First-principles data

Pb₄Cs₃F₁₂ (space group No. 229); r2SCAN; reflectivity (450 nm) 5 %; reflectivity (550 nm) 4 %; reflectivity (633 nm) 2 %; reflectivity (650 nm) 2 %
CaAgZnAl (space group F-43m); r2SCAN; reflectivity (450 nm) 65 %; reflectivity (550 nm) 75 %; reflectivity (633 nm) 80 %; reflectivity (650 nm) 80 %
CuZrSi₂ (space group No. 129); r2SCAN; reflectivity (450 nm) 50 %; reflectivity (550 nm) 52 %; reflectivity (633 nm) 54 %; reflectivity (650 nm) 55 %
La3Mg (space group Pm-3m); r2SCAN; reflectivity (450 nm) 65 %; reflectivity (550 nm) 74 %; reflectivity (633 nm) 73 %; reflectivity (650 nm) 73 %